Simulation summary

Q: What does HSE06 give for GaNi2Ca [No. 194]?
A: The cell volume per atom is 18 Å³/atom.

Q: What does PET-OMat-S (machine-learned potential) give for NiCo2Pd [P3m1]?
A: The G_Hill is 81.14 GPa, the Young's modulus (Voigt–Reuss–Hill average) is 212.2 GPa, the elastic constant C11 is 311.1 GPa, the elastic constant C12 is 142.4 GPa, the elastic constant C13 is 104.2 GPa and the elastic constant C33 is 333.7 GPa.

Q: What does PET-MAD-S 1.6 (machine-learned potential) give for BeLiNaGeSe4 [No. 82]?
A: The cell volume per atom is 23 Å³/atom.

Task: estimate the PET-OMAD-S (machine-learned potential) result for Au3PSe4 [Pmn21] (remark: without LO-TO splitting).
Answer: highest phonon wavenumber at q = 0 (without LO–TO splitting) 362 1/cm

Experiment gives As2Te3 (C2/m) an electron mass of 0.36 m_e (300 K).
Task: estimate the r2SCAN+D3(BJ) result for monoclinic arsenic(III) telluride.
Answer: electron effective mass m* 0.14 m0

Task: estimate the HSE06 result for BeAs2 [No. 15].
Answer: calculated band-gap energy 1.1 eV

Q: What does LDA give for Pb3Te4 [No. 166] (remark: doubtful: it includes the strain energy of another functional's geometry)?
A: The ΔHf is -0.2 eV per atom.

Q: What does SevenNet-0 (machine-learned potential) give for AlRu7 [No. 225]?
A: The cell volume per atom is 14 Å³/atom.

Task: estimate the vdW-DF2 result for Ni2Pd3PtSi3 [No. 38] (under biaxial strain of -0.75% in the (001) plane).
Answer: DOS within ~0.2 eV of EF 0.231 states/eV per atom

Q: What does HSE06 give for AlNi2PtSc4 [No. 166]?
A: The DOS within ~0.2 eV of EF is 0.502 states/eV per atom.

Task: estimate the MS-B86bl result for Al3NiRu2 [No. 123] (-1.6% strain applied along the [001] axis).
Answer: cell volume per atom 13 Å³/atom

Q: What does PBEsol+SOC give for Ga8Pt3Pd [No. 221] (remark: doubtful)?
A: The DOS within ~0.4 eV of EF is 0.350 states/eV per atom.